Computed values

HSE06 ΔSCF on r²SCAN+rVV10 geometries gives a surface Si atom (bonded to 4 O, and to C of the adsorbate; 3.3 Å below the adsorbate-free surface's top heavy atom) beside intact adsorbed 1,3-dimethylimidazol-2-ylidene on SiO2 (amorphous, Si-CH3 coverage 4.1 nm⁻²) (coverage 0.69 per nm²) (remark: its lab check passed, but had no case like this; one small patch, and a learned potential made the glass) a Si 2p3/2 core-level binding energy (CLBE, from the surface's pre-adsorption vacuum level, aligned to one measured peak) of 107.74 eV and a XPS chemical shift of Si 2p3/2 from the substrate component of -0.37 eV.
r²SCAN ΔSCF on r²SCAN+rVV10 geometries gives a surface Si atom (bonded to 3 Si, and to Al of the adsorbate; 0.1 Å below the adsorbate-free surface's top heavy atom; one of 2 alike) beside reacted AlMe3 (split into C2H6Al (on Si) and CH3 (on Si)) on bare Si(100) p(2×2) surface with tilted dimers (coverage 0.85 per nm²) (remark: its lab check passed, but had no case like this; other products may be lower) a Si 2p3/2 core-level binding energy (CLBE, from the surface's pre-adsorption vacuum level, aligned to one measured peak) of 103.63 eV, a XPS chemical shift of Si 2p3/2 from the substrate component of -0.62 eV, a Si 2p3/2 CLS in the initial-state approximation, relative to the substrate peak of -0.63 eV and a ΔBE_final(Si 2p3/2) vs. substrate peak of 0.01 eV.